Computed values

When a (0 1 0)-oriented CoIr surface (Pnma) (8.4 Å thick film) is calculated with r²SCAN+rVV10, the electron work function is 5.24 eV.